[LAK on r²SCAN geometries] amorphous mixed oxide of indium, gallium and zinc in the atomic proportions 3:1:2, In atom (bonded to 5 O and 1 H; to 5 O without the defect; 2.22 Å from the defect) at an O vacancy holding two H (charge +2; as one H on metal and a hydroxyl; the missing O was bonded to 4 In; nearest metals In at 2.0 Å, In at 2.2 Å, In at 2.3 Å, In at 2.5 Å and Ga at 3.5 Å) (remark: such values missed their lab check, which had only other elements; a learned potential made the glass; includes a lasting rearrangement of the glass): ¹¹⁵In quadrupole coupling C_Q (eQV_zz/h) = 215 MHz
[ωB97M-V//ωB97X-D3(BJ)] dissociative ionization of gaseous CoF(NH2) into Co(NH2) + F⁺ + 2 e⁻ by electron impact (remark: not checked against measurements; spin-contaminated): Eth (thermochemical, 0 K) = 22.74 eV
[ωB97M-V//ωB97X-D3(BJ)] the gas-phase dissociative electron attachment e⁻ + SiH2(iBu) → SiH(iBu)⁻ + H (remark: not checked against measurements): Eth (thermochemical, 0 K) = 2.04 eV
[ωB97X-D3(BJ)] gaseous CClBrI2⁺, doublet, rearranged, cation of: bromochlorodiiodomethane: Hirshfeld charge on C = -0.05 e, Hirshfeld charge on Cl = 0.10 e, Hirshfeld charge on Br = 0.13 e, Hirshfeld charge per I atom = 0.41 e, Hirshfeld spin population on the C atom = 0.03, Hirshfeld spin population on the Cl atom = 0.00
[r²SCAN+rVV10] antipolar orthorhombic (Pbca) ZrO2 with Mg on 3.12% of the cation sites and compensating vacancies on 1.56% of the O sites, clamped to the polar phase's (111) plane at +2% biaxial strain, in its own lowest orientation, one quasi-random Zr31MgO63 cell (remark: not checked against measurements): short lattice constant of the pseudocubic cell = 5.087 Å, intermediate pseudocubic lattice parameter = 5.128 Å, max(apc, bpc, cpc) = 5.307 Å
[PBEsol ΔSCF on r²SCAN+rVV10 geometries] α-cristobalite SiO2(101) with 4.9 single silanols per nm², F atom (in C2H5F4W; bonded to W) of the adsorbed product of the step O-WF5* + BEt3 → O-WEtF4* + BEt2F (earlier: WF6 binds at O-H and loses F as HF), coverage 0.61 per nm² (remark: its lab check passed, but had no case like this; the product may have lower forms; less sure, as electrons probably drifted into a level that the hole pulls down): F 1s binding energy (referenced to the vacuum level of the adsorbate-free surface, calibrated to one measured line) = 691.90 eV
[r²SCAN+rVV10] Ge-doped antipolar orthorhombic Pbca Hf0.5Zr0.5O2 with 6.25% of the cation sites occupied by Ge, -3% biaxial strain relative to the polar phase's (111) plane, lowest-energy orientation for this phase, one Hf15Zr15Ge2O64 SQS cell: average QTAIM atomic charge of Ge = 2.52 e, average QTAIM atomic charge of Hf = 2.72 e, average QTAIM atomic charge of Zr = 2.69 e, average QTAIM atomic charge of O = -1.35 e
[r²SCAN+rVV10] polar orthorhombic (Pca21) ZrO2 with Ba on 6.25% of the cation sites and compensating vacancies on 3.12% of the O sites, (001) film at -2% biaxial strain, one quasi-random Zr30Ba2O62 cell: Ba effective coordination number = 6.7, average bond length of Ba = 2.597 Å, Zr effective coordination number = 6.5, average bond length of Zr = 2.126 Å, O effective coordination number = 3.2, average bond length of O = 2.126 Å
[a collision-limit estimate on ωB97M(2)//PBE0-D3(BJ)] the gas-phase reaction InEtCl2 → InEtCl + Cl (remark: not checked against measurements): upper limit of log10 k∞ (k∞ in s⁻¹) at 200 °C = -24.8, upper limit of log10 k∞ (k∞ in s⁻¹) at 300 °C = -17.4, upper limit of log10 k∞ (k∞ in s⁻¹) at 400 °C = -12.2
[dielectric-dependent range-separated hybrid r²SCAN] Ru on Hf's site in free-standing monolayer 1T-HfS2 (remark: the defect holds the carrier little better than the perfect sheet does; an unsure charge correction; such values missed their lab check): double donor level (2+/+) above Ev = -0.15 eV, double donor level (2+/+) below Ec = 3.21 eV, (+2/+1) charge transition level relative to the vacuum level = -7.65 eV
[optB88-vdW//rev-vdW-DF2] elementary step MoOBr2* → MoBr2* + O* on Si-terminated MoSi2(10-11) (hexagonal phase) (remark: this method puts whole depositions too far uphill): reaction energy at infinite separation of the adsorbed species = 0.38 eV
[optB88-vdW//rev-vdW-DF2] the reaction SiH2SiH2* → 2 SiH2* on Si-terminated PtSi(011) (axes b < a < c) (remark: not checked against measurements): reaction energy at infinite separation of the adsorbed species = 0.51 eV
[scalar-relativistic PBE0] neutral Br atom interacting with a neutral La atom in vacuum, lowest-energy state found, zero impact parameter, as a function of c.m. collision energy (remark: not checked against measurements): classical turning point at 1 eV = 1.991 Å, classical turning point at 3 eV = 1.921 Å, classical turning point at 10 eV = 1.763 Å, classical turning point at 30 eV = 1.537 Å, classical turning point at 100 eV = 1.230 Å, classical turning point at 300 eV = 0.944 Å
[detailed balance with unit sticking on r²SCAN+rVV10//rev-vdW-DF2] cyclo[CH2CH2CH2CHCH] adsorbed on Al-terminated Al3Ti(110) (remark: the same calculation in rev-vdW-DF2 missed its lab check on binding energies): desorption rate constant at 200 °C, log10(k/s⁻¹) = 10.8, desorption rate constant at 300 °C, log10(k/s⁻¹) = 11.6, desorption rate constant at 400 °C, log10(k/s⁻¹) = 12.2
[RPBE] C40 VSi2 in P6222: a = 4.5919 Å, unit cell dimension c = 6.4028 Å [experiment: a = 4.573 Å (hexagonal)]
[ωB97M-V/SMD//B3LYP-D4] the aqueous cleavage of the Si-N bond of Si(NH2)2(OH)-NHSiH3 (a cluster model of silicon nitride) by water (helped by HF), 3 further explicit waters, etchant at 1 mol/L, associative path (remark: this method missed its lab check; probably overstates the barrier, as another protonated group would leave first; ωB97M-V's Si-N barriers are far below those from measured etch rates): ΔG‡ at 25 °C (maximum rise in G from the reactants or any prior on- or off-path minimum) = 57.9 kJ mol⁻¹, log10(k_Eyring/s⁻¹) per bond at 25 °C with 1 mol/L etchant = 2.6, log10 of the bimolecular Eyring rate constant per bond (L mol⁻¹ s⁻¹, 25 °C, dilute limit) = 9.2